Calculated properties

amorphous 4:2:3 indium-gallium-zinc oxide, In atom (bonded to 5 O; 2.52 Å from the defect) at an O vacancy holding one H (charge +1; as H on metal; the missing O was bonded to 2 In and 2 Ga; nearest metals Ga at 1.8 Å, Ga at 2.1 Å, In at 2.5 Å, In at 2.5 Å and Zn at 3.2 Å) by LAK on r2SCAN geometries (remark: such values missed their lab check, which had only other elements; a learned potential made the glass) => ¹¹⁵In quadrupole coupling C_Q (eQV_zz/h) -97 MHz
hydrogenated amorphous silicon carbide (SiC:H) with 42% H (modelled as Si40C44H60), one Ne atom by transition-state theory on rev-vdW-DF2 on r2SCAN+rVV10 geometries (remark: not checked against measurements; the glass is a bond-switching model; uncertain by an order of magnitude or more; a real film may be far more permeable) => common logarithm of the infinite-dilution permeability in mol m⁻¹ s⁻¹ Pa⁻¹ at T = 25 °C (median of 5 supercells) -31.4, common logarithm of the infinite-dilution permeability in mol m⁻¹ s⁻¹ Pa⁻¹ at T = 200 °C (median of 5 supercells) -24.9, common logarithm of the infinite-dilution permeability in mol m⁻¹ s⁻¹ Pa⁻¹ at T = 400 °C (median of 5 supercells) -21.6
N_O in amorphous In-Ga-Zn-O (In:Ga:Zn = 1:1:4), threefold O site in the pristine host, with Ga at 1.82 Å and Zn at 1.89 and 1.92 Å by HSE06 (relaxed in HSE06) (remark: a learned potential made the glass; not checked against measurements, and a related check on crystals missed; one site in one model) => energy change on filling the oxygen vacancy from ½N<sub>2</sub> (charge 0 before and -1 after, Fermi level at the conduction band edge, negative if favourable) 0.73 eV, energy change on filling the oxygen vacancy from ½N<sub>2</sub> (charge +2 before and -1 after, Fermi level at the conduction band edge, negative if favourable) 0.03 eV
solid Zr(C6H10NO)2(NEt2)2 (C6H10NO has SMILES CN=C(C)C=C(C)[O-]), molecular crystal, space group C2/c, Z = 2 in the primitive cell by rev-vdW-DF2 => density 1.261 g cm⁻³, lattice constant along the unique axis 15.306 Å